First-principles data

formula & space group & theory & remark & formation energy referenced to the P6322 phases of CoTa$_{3}$S$_{6}$ and CoNb$_{3}$S$_{6}$ [meV/atom] \\
\hline
ordered CoTa$_{0.5}$Nb$_{2.5}$S$_{6}$ & #150 & RPBE & doubtful: it includes the strain energy of another functional's geometry & 0.989 \\